Simulation summary

We ran hybrid DFT (HSE06) on the Zr_Al–Si_Al complex in AlN (aluminum nitride) (charge 0, spin 1, about C1 symmetry, nucleus: Al with 4 N at 1.89 to 1.94 Å, 2.8 Å from the atom with the most spin) (remark: the isotropic part lacks core polarization) and found that its principal ²⁷Al hyperfine value (smallest in size) is 1.09 MHz, its principal ²⁷Al hyperfine value (middle in size) is -3.30 MHz and its principal ²⁷Al hyperfine value (largest in size) is -6.43 MHz. We ran r2SCAN+rVV10 on r2SCAN geometries on Co_i in amorphous TiSi2O6 (in charge state +1, E_F = (E_VBM + E_CBM)/2, averaged over the most favourable site per cell) (remark: not checked against measurements; a learned potential made the glass; charge or spin leaves the guest in some cells; the glass settled further in some cells) and found that its solution energy (against bulk Co) is 0.52 eV and its solution energy (against a free Co atom) is -4.37 eV. When the Na_i–C_Si complex in Si (silicon) (spin state with total moment 1 μB for defect charge 0 and 0 μB for defect charge -1) is calculated with DFT (r2SCAN) (remark: one charge is never the lowest (negative U); the pair isn't bound at some charges; such energies were too low in their lab check), the vertical emission energy if radiative (electron capture at charge 0) is 0.09 eV, the vertical photoionization energy (electron release from charge -1) is 0.42 eV, the vertical emission energy if radiative (hole capture at charge -1) is 0.35 eV and the vertical photoionization energy (hole release from charge 0) is 0.69 eV. When the gas-phase ion-pair formation e⁻ + InMe2(NMe2) → InMe2⁻ + NMe2⁺ (rearranged) + e⁻ is calculated with CCSD(T)//ωB97X-D3(BJ) (remark: not checked against measurements), the thermochemical threshold energy at 0 K is 7.22 eV. We ran RPBE on r2SCAN geometries on Pd_Ta in Ta (tantalum metal) [P42/mnm] (lowest-energy inequivalent site) (remark: not checked against measurements) and found that its solution energy (against bulk Pd) is -0.77 eV. When the reaction Ge-H* + SiH3(NiPr2) → Ge-SiH3* + HNiPr2 (ligand exchange on a hydrogen-ended surface) on Ge(111) terminated by one H atom per outermost Ge atom (slab model with a 1.25 nm² lateral cell) is calculated with ωB97M-V//r2SCAN+rVV10 (remark: not checked against measurements; a lower path may exist), the activation barrier (from the adsorbed state) is 0.86 eV, the transition-state energy (relative to the separated reactants) is 0.31 eV, the reverse barrier (from the adsorbed products) is 0.62 eV and the overall barrier (largest rise from any state to a later one, desorption included) is 0.86 eV. We ran DFT (r2SCAN) on Li_i migration in Zr (zirconium) [P63/mmc] and found that its magnetic moment of Li (in the lowest state) is 0 μB, its relaxation volume (in the lowest state) is 13.3 Å³ and its shortest Li-Zr distance (in the lowest state) is 2.33 Å. We ran DFT (r2SCAN) on diffusion of the pair of substitutional Cl and a vacancy on Al sites along the Σ3 (112)[1-10] symmetric tilt grain boundary in CsCl-type RhAl (remark: not checked against measurements) and found that its migration barrier (along [1-10]) is 2.87 eV, its migration barrier (along [11-1]) is 3.57 eV, its migration barrier in the easiest direction minus the bulk's is 0.58 eV and its migration barrier in the easiest direction minus the bulk's, plus the segregation energy is -0.70 eV. When an Al atom (in C2H6AlO; bonded to O and C, and to 2 O of the surface) of the adsorbed product of the step O-AlMe2* + H2O2 → O-AlMe(OMe)* + H2O (earlier: AlMe3 monomer binds at O-H and loses Me as CH4) on surface-hydroxylated (0001) α-Al2O3 (areal density of bridging OH = 15.3 nm⁻²) (surface coverage 0.73 nm⁻²) is calculated with r2SCAN ΔSCF on r2SCAN+rVV10 geometries (remark: its lab check passed, but had no case like this; its calibration, in a metal, may not carry over; the product may have lower forms), the core-level Al 2p3/2 binding energy (from the vacuum level of the adsorbate-free surface, calibrated to one measured line) is 77.50 eV. We ran HSE06 on r2SCAN geometries on an O atom (bonded to 1 In, 1 Ga and 1 Zn; 2.81 Å from the defect) at an O vacancy holding one H (charge +1; as H on metal; the missing O was bonded to 2 In and 2 Zn; nearest metals Zn at 1.9 Å, Zn at 2.0 Å, In at 2.2 Å, In at 2.4 Å and Ga at 3.3 Å) in amorphous In-Ga-Zn oxide (In:Ga:Zn = 5:1:3) (remark: such values missed their lab check; a learned potential made the glass) and found that its quadrupole coupling C_Q of ¹⁷O is 4.77 MHz. When an O atom (in Cl2MoO; bonded to Mo, and to Ir of the surface) of the adsorbed product of the step MoO2Cl2 → MoOCl2* + O* on bare Ir(111) (coverage 0.98 per nm²) is calculated with RPBE ΔSCF on r2SCAN+rVV10 geometries (remark: not checked against measurements; the product may have lower forms), the core-level O 1s binding-energy shift (relative to O bonded to Mo in gaseous MoO2Cl2, after adding the adsorbate-free surface's work function) is -2.55 eV. We ran DD-PBE0 on HSE06 geometries on the La_Hf–F_O complex in m-hafnium dioxide (charge -1, spin 1/2, on the O site with 3 Hf at a mean 2.08 Å, about C1 symmetry, nucleus: La with 6 O at 2.22 to 2.43 Å and 1 F at 2.34 Å, part of the defect, 4.23 Å from the atom with the most spin) (remark: hardly checked against measurements for such a metal; this charge is never the stable one; the isotropic part lacks core polarization) and found that its isotropic ¹³⁹La hyperfine coupling a is -0.39 MHz and its axial ¹³⁹La hyperfine coupling b (A∥ = a + 2b) is 0.15 MHz. When the aqueous cleavage of the Si-C bond of Si(OH)3-CH2Si(OH)3 (a cluster model of SiC or SiCO) by acid hydrolysis with H3O⁺ (3 further explicit waters, etchant at 1 mol/L, dissociative path) is calculated with ωB97M-V/SMD//B3LYP-D4 (remark: this method missed its lab check; probably too high, as the hydronium must stay beside the bond), the Gibbs energy of the reactant complex relative to the separated reactants (25 °C) is 31.3 kJ/mol, the Gibbs energy of the first transition state relative to the separated reactants (H transfer, 25 °C) is 164.2 kJ/mol, the Gibbs energy of the first intermediate relative to the separated reactants (with the bond whole, 25 °C) is 138.4 kJ/mol, the Gibbs energy of the second transition state relative to the separated reactants (Si-C breaks and H transfer, 25 °C) is 157.1 kJ/mol, the Gibbs energy of the second intermediate relative to the separated reactants (with the bond broken and nothing in its place, 25 °C) is 142.5 kJ/mol and the Gibbs energy of the product complex relative to the separated reactants (25 °C) is -49.5 kJ/mol. When the Li_Ga–F_O complex in monoclinic gallia (charge +2, spin 3/2, on the Ga site with 4 O at a mean 1.84 Å and the O site with 4 Ga at a mean 2.01 Å, about Cs symmetry, nucleus: O with 1 Li at 1.88 Å and 2 Ga at 2.02 Å, with the most spin) is calculated with hybrid DFT (HSE06) (remark: the ground state is unsure), the principal ¹⁷O hyperfine value (smallest in size) is 28.2 MHz, the principal ¹⁷O hyperfine value (middle in size) is 28.2 MHz, the principal ¹⁷O hyperfine value (largest in size) is -106 MHz and the core-polarization part of the isotropic ¹⁷O hyperfine coupling is 38.5 MHz. When the gas-phase proton-transfer reaction GaFI2 + HI → GaI3 + HF is calculated with CCSD(T)//ωB97X-D3(BJ), the reaction enthalpy at 298 K is -46.0 kJ/mol. We ran r2SCAN with HSE06 band edges on Rh on Ta's site in Ta3N5 [Cmcm] (on the 8f site with 6 N neighbours at a mean 2.09 Å) and found that its zero phonon line (hole capture at charge -2) is 1.21 eV, its relaxation energy (hole capture at charge -2) is 0.36 eV, its mean phonon energy (hole capture at charge -2) is 71 meV, its lower bound on the Huang Rhys factor (hole capture at charge -2) is 5.0, its classical barrier to nonradiative capture (hole capture at charge -2) is 0.50 eV and its emission width at 300 K (hole capture at charge -2) is 0.40 eV. We ran RPBE-D3//r2SCAN+rVV10 on HBr adsorbed on zinc-blende ZnS(110), with one H2S for each top Zn, a third of them split into SH and H (coverage 0.82 per nm², reacted: split into Br (on Zn) and H (on S), 1 Br-H bond opened) (remark: not checked against measurements; other products may be lower) and found that its reactive adsorption energy from the gas (negative if exothermic) is -0.62 eV. When (Li, Ta)-codoped w-GaN with Li on 4.17% and Ta on 4.17% of cation sites (zero pressure, one Ga44Li2Ta2N48 SQS) is calculated with DFT (LDA) (remark: not checked against measurements), the electromechanical coupling kt² is 2.2 %. We ran a mean-field microkinetic model on optB88-vdW//rev-vdW-DF2 (worse than guessing on published processes) on thermal ALD of CuAl2 on Al-terminated θ-CuAl2(001) from Cu(hfac)(cod), then Al(CH3)2Cl, then H2 (doses: 10 Pa for 2 s then 100 Pa for 10 s then 100 Pa for 10 s, with 5 s purges, cod: 1,5-cyclooctadiene, hfac: hexafluoroacetylacetonate) (remark: this model missed its lab check; the precursor already loosens a ligand as it lands; the model has no sink for the precursor's carbon, so any that stays limits growth; saturation is unsure, as dense layers rebuild the surface; no growth of CuAl2, with solid Al2O3 favoured; that may be false, as this functional puts deposition too far uphill) and found that its net Al growth per cycle (400 °C) is 0.00 atoms/nm² and its net Cu growth per cycle (400 °C) is 0.00 atoms/nm². When an O atom (bonded to 2 Ga and 1 Zn; 2.83 Å from the defect) at an O vacancy holding two H (charge +2; as one H on metal and a hydroxyl; the missing O was bonded to 2 Ga and 1 Zn; nearest metals Ga at 1.9 Å, Ga at 1.9 Å, Ga at 3.5 Å, Zn at 3.8 Å and Ga at 3.8 Å) in a-GaZnO (Ga:Zn = 1:1) is calculated with LAK on r2SCAN geometries (remark: such values missed their lab check; a learned potential made the glass; includes a lasting rearrangement of the glass; the sign means little, as η is near 1), the quadrupole coupling C_Q of ¹⁷O is -4.58 MHz. We ran r2SCAN-D4/SMD//B3LYP-D4 on the aqueous reaction SiH2(NH2)2 + H2O2 → SiH(OH)(NH2)2 + H2O (undissociated molecules at 1 mol/L in pure water, no explicit solvent) (remark: checked against only a few measurements) and found that its Gibbs energy of reaction at 25 °C is -444.1 kJ/mol. We ran DFT (r2SCAN) on Pt_C in C (carbon) [Fd-3m] (q = 0) (remark: such values missed their lab check; the ground state's spin is unsure; one k-point can split like atoms by about 0.3 eV) and found that its initial-state C 1s binding-energy shift from the perfect crystal (mean over 2 atoms 1.8 Å from the defect's centre) is -1.46 eV, its initial-state C 1s binding-energy shift from the perfect crystal (mean over 2 atoms 1.9 Å from the defect's centre) is 0.02 eV, its initial-state C 1s binding-energy shift from the perfect crystal (mean over 4 atoms 2.4 Å from the defect's centre) is 0.12 eV, its initial-state C 1s binding-energy shift from the perfect crystal (mean over 2 atoms 2.6 Å from the defect's centre) is 0.17 eV, its initial-state C 1s binding-energy shift from the perfect crystal (mean over 2 atoms 2.7 Å from the defect's centre, the 3rd highest in value of 3 sorts there) is -0.34 eV and its initial-state C 1s binding-energy shift from the perfect crystal (mean over 3 atoms 2.7 Å from the defect's centre, the 2nd highest in value of 3 sorts there) is 0.02 eV. When the TS3 structure for aqueous F⁻ cleavage of the Ge-O bond of the SiGe cluster model Ge(SiH3)3-OH (3 further explicit waters, etchant at 1 mol/L, associative path; at this point: Ge-O breaks and H transfer) is calculated with ωB97M-V/SMD//B3LYP-D4, the Ge-O Wiberg bond order (bond to the leaving group) is 0.16, the intrinsic atomic orbital charge on the central Ge is 0.37 e and the intrinsic atomic orbital charge on the leaving O is -0.80 e. We ran hybrid DFT (HSE06) on the As_Ge–As_Ge complex in rutile germanium oxide (charge +1, spin 1/2, about C2v symmetry, nucleus: Ge with 6 O at 1.85 to 1.92 Å, 2.87 Å from the atom with the most spin) (remark: this charge is never the stable one) and found that its quadrupole coupling eQVzz/h of ⁷³Ge is 18.0 MHz, its field-gradient asymmetry η is 0.83, its net spin on the atom (in its Voronoi cell) is 0.007 electrons, its net s spin on the atom (in its PAW sphere) is 0.006 electrons, its net p spin on the atom (in its PAW sphere) is -0.001 electrons and its net d spin on the atom (in its PAW sphere) is 0.001 electrons. We ran ωB97M-V with measured sublimation enthalpies and rev-vdW-DF2's formation energy of the solid on the reaction Co(iPr-amd)2(g) + 2 SiH4(g) → CoSi2(s) + 2 HiPr-amd(g) + 3 H2(g) (HiPr-amd: N,N'-diisopropylacetamidine, iPr-amd: N,N'-diisopropylacetamidinate) (remark: this method missed its lab check) and found that its reaction enthalpy at 298 K is -2.95 eV. We ran optB88-vdW//rev-vdW-DF2 on OOH adsorbed on the Ru(0001) surface precovered with 5.9 × 10^14 CH3/cm² (slab area 1.02 × 10⁻¹⁴ cm² per cell) (remark: the same calculation in rev-vdW-DF2 missed its lab check on clean surfaces; an adsorbed state may be short-lived) and found that its formation energy (against H2O(g) and H2(g)) is 2.86 eV. We ran rev-vdW-DF2//r2SCAN+rVV10 on the reaction Ga(acac)2* + F* + Hacac(g) → Ga(acac)3* + HF(g) at a top Ga atom (originally bonded to 6 F) on hexacoordinate site on the (01-12) face of GaF3 (periodic surface cell, 2.01 nm² in area) (remark: not checked against measurements; a state may be metastable) and found that its reaction energy of the ligand's uptake is 1.04 eV. When Ta_Al in Ru2Al3 [I4/mmm] (most favorable crystallographically distinct site, rich conditions limited only by the pure elements or spontaneous vacancies, no other intermetallics or compounds included) is calculated with RPBE on r2SCAN geometries (remark: not checked against measurements), the solution energy (Ru-rich, Ta from bulk Ta) is -1.28 eV and the solution energy (Al-rich, Ta from bulk Ta) is -0.16 eV. We ran HSE06 ΔSCF on an O atom (bonded to 3 In at 2.06 to 2.19 Å and 1 Zn at 2.13 Å; 3.3 Å from the defect's centre; 5.1 Å into the amorphous InGaZnO4 from the interface) at an O vacancy with added N (charge -1; 2.5 Å into the amorphous InGaZnO4 from the interface) in a stack of all-amorphous Al2O3-on-InGaZnO4 stack (remark: atoms' shifts narrowly missed their lab check; one small model of the interface; includes a wider rearrangement of the stack) and found that its core-level O 1s binding-energy shift (relative to the mean line inside the amorphous InGaZnO4 without the defect) is -0.16 eV. We ran r2SCAN+rVV10//rev-vdW-DF2 on TaF5 adsorbed on Al-terminated Al3Ta(110) precovered with 15.1 F per nm² (1.4 nm² cell) (remark: the same calculation in rev-vdW-DF2 missed its lab check on clean surfaces; the surface itself rearranges; the layer rearranges into a lower form than its reference; an adsorbed state may be short-lived; the layer has a lower arrangement that the search missed; the search may have missed a lower arrangement of the layer; may include a further rebuilding of the surface; it binds differently on the clean surface) and found that its change in adsorption energy from the clean surface (positive if weaker) is 2.20 eV. We ran RPBE//rev-vdW-DF2 on SiClN(CH3)2* decomposition to N(CH3)2* and SiCl* over the Si-terminated (210) facet of HfSi (lattice parameters ordered b < c < a) (remark: not checked against measurements) and found that its reaction energy (each species adsorbed separately) is 0.40 eV. We ran DFT (r2SCAN) on H at an interstitial site in amorphous In-Hf oxide (In:Hf = 5:1 at. ratio) (charge: -1, species: hydroxyl, metal neighbors of O: Hf 2.25 Å, In 2.37 Å, Hf 2.51 Å, H to next O: 1.91 Å) (remark: a learned potential made the glass; this method's wavenumbers just missed their lab check) and found that its harmonic O-H stretch wavenumber is 3446 cm-1, its O-H bond length is 0.979 Å and its Bader charge of H is 0.60 e.